hybrid DFT (HSE06) predicts that Cl on O's site in a stack of monoclinic ZrO2(010) between TiN(001) electrodes with 5.5 more O per nm² (2.1 Å from the electrode's outer plane at interface 1, at a site bonded to 1 Ti + 2 Zr, 9.2×10¹³ per cm²) (remark: one site in one model; not checked against measurements) has a ΔEf at the gate-electrode Fermi level, Cl2 and O2 molecules as references of 3.03 eV.